Compound & Space group & System & Method & Electron affinity (EA) [eV] & observed \\
\hline
LuBiO$_{3}$ & Pnma & (010) surface, terminated by a half layer of BiO over O, from the bulk band edges & r²SCAN & 1.59 & - \\
Cs$_{3}$AlP$_{2}$ & P2$_{1}$/c & (100) surface, terminated by Cs over Cs and P, from the bulk band edges & HSE & 0.53 & - \\
CuMg$_{2}$(PO$_{4}$)$_{2}$ & P$\bar{1}$ & (010) surface, terminated by a half layer of Cu over O, from the bulk band edges & r²SCAN & 5.18 & - \\
steedeite (NaMn$_{2}$H$_{2}$Si$_{3}$BO$_{11}$) & - & (01$\bar{1}$) surface, terminated by O over H (out of HO), O, H, O (out of HO) and SiO, from the bulk band edges & HSE & 2.85 & - \\
MnAlSi & I4mm & (101) surface, terminated by a half layer of Si over Mn, from the bulk band edges & r²SCAN & 3.93 & - \\
C$_{2}$H$_{3}$KS$_{3}$ & P2$_{1}$/c & (100) surface, terminated by H over 2 H, C and 2 S, from the bulk band edges & r2SCAN+rVV10 & 2.46 & - \\
SrAlSiH & P3m1 & (11$\bar{2}$0) surface, terminated by SrAlSiH over SrAlSiH, from the bulk band edges & r²SCAN & 3.21 & - \\
As$_{2}$Te$_{3}$O$_{11}$ & P$\bar{1}$ & (01$\bar{1}$) surface, terminated by Te$_{3}$O$_{8}$ over 3 O, from the bulk band edges & r2SCAN+rVV10 & 3.08 & - \\
C7H14AgF3O3S4Si & P21 & (001) surface, ending in H over half a plane of H, H, C and 2 H, from the bulk band edges & r2SCAN+rVV10 & 1.15 & - \\
WMo$_{2}$Se$_{2}$S$_{4}$ & P3m1 & (0001) surface, terminated by S over W, S and S, from the bulk band edges & r2SCAN+rVV10 & 4.62 & - \\
SrCaNi(PO$_{4}$)$_{2}$ & P$\bar{1}$ & (001) surface, terminated by Ni over O, from the bulk band edges & r2SCAN+U & 2.32 & - \\
InSbS4 & Imma & (010) surface, ending in half a plane of SbS2 over S, from the bulk band edges & r²SCAN & 6.34 & - \\
calcium oxide & - & (210) surface, terminated by CaO over CaO, from the bulk band edges & HSE & -0.29 & CaO (Fm-3m): electron affinity = 0.8 eV (approximate) \\
PtAsP & P2$_{1}$3 & (110) surface, terminated by As over Pt$_{2}$AsP, from the bulk band edges & HSE & 4.19 & - \\
NaSr$_{3}$TaO$_{6}$ & R$\bar{3}$c & (11$\bar{2}$0) surface, terminated by 2 Sr over 2 O, from the bulk band edges & HSE & -0.87 & - \\
Ba4TiRu3O12 & R-3m & (10-11) surface, ending in Ti over Ba, from the bulk band edges & HSE & 3.26 & - \\